First-principles data

r²SCAN+rVV10 gives Ag2AsCl5 in No. 1 an electron mass (at 8° from a) of 0.65 m_e, an electron mass (at 15° from the normal to the ab plane) of 1.3 m_e and an electron mass (at 6° from the normal to the ac plane) of 3.4 m_e.